Simulation summary

[LDA] SiGe7 (space group P-4m2), -3% uniaxial strain along [110], other dimensions held: elastic strain energy = 8.286 meV/atom, uniaxial stress σ (positive in tension) = -3.969 GPa
[PBEsol] CsScSe2 (space group No. 166) (remark: without LO-TO splitting): highest Γ-point phonon frequency = 266 cm^-1
[evGW@r2SCAN] silver aluminium selenide (space group No. 84): calculated direct band gap = 4.822 eV; vs expt.: AgAlSe2 (chalcopyrite, I-42d): band gap 2.55 eV
[HSE06] CaB2HfO6 (space group No. 167): calculated direct band gap = 6.993 eV